With DFT (r2SCAN), we obtain for orthorhombic Mg3Pt2Y (Pmc21, #26) an average Bader volume per Y atom of 15.7 Å3, an average Bader volume per Mg atom of 6.8 Å3 and an average Bader volume per Pt atom of 41.5 Å3. Calculations on rhombohedral Cl6In2MnSn (R-3, #148) with r2SCAN+U+rVV10 yield an average Bader volume per Mn atom of 11.1 Å3, an average Bader volume per In atom of 31.9 Å3, an average Bader volume per Sn atom of 22.0 Å3 and an average Bader volume per Cl atom of 30.3 Å3.